Formula  Space group  System  Functional  Remark  Result
α-quartz germanium(IV) oxide  -  Pt_Ge, dopant-favourable growth limit, (Δμ_Pt, Δμ_Ge) = (0, -3.08) eV with respect to the elements  r²SCAN with HSE06 band edges  an unsure finite-size correction; not checked against measurements  energy of formation for net charge +3 with the electron chemical potential at the VBM -0.07 eV; energy of formation for net charge -3 with the electron chemical potential at the VBM 17.65 eV; energy of formation for net charge -4 with the electron chemical potential at the VBM 23.71 eV
luzonite AlAs4Ga3  -  P_Al, alloy with ordered site occupancies, growth conditions best suited to forming the defect, μ_P − μ_P(elemental) = -0.24 eV, μ_Al − μ_Al(elemental) = -1.25 eV  r²SCAN with HSE06 band edges  not checked against measurements  energy of formation for net charge +2 with the electron chemical potential at the VBM 0.50 eV; energy of formation for net charge +1 with the electron chemical potential at the VBM 1.22 eV; energy of formation for net charge 0 with the electron chemical potential at the VBM 2.25 eV; energy of formation for net charge -1 with the electron chemical potential at the VBM 3.91 eV; defect formation enthalpy with the Fermi energy at midgap 2.06 eV
rhombohedral moly disulfide  -  Ag_Mo, dopant-favourable growth limit, (Δμ_Ag, Δμ_Mo) = (-0.12, -2.82) eV with respect to the elements  r²SCAN+rVV10 with HSE06 band edges  a lower state may be missing; not checked against measurements  energy of formation for net charge -2 with the electron chemical potential at the VBM 6.02 eV
2H-MoSe2  P63/mmc  Bi on Mo's site, with the pure elements as reservoirs  HSE06  a hybrid suits this metal reservoir poorly; not checked against measurements  energy of formation for net charge +1 with the electron chemical potential at the VBM 5.32 eV; energy of formation for net charge 0 with the electron chemical potential at the VBM 5.33 eV; energy of formation for net charge -2 with the electron chemical potential at the VBM 7.00 eV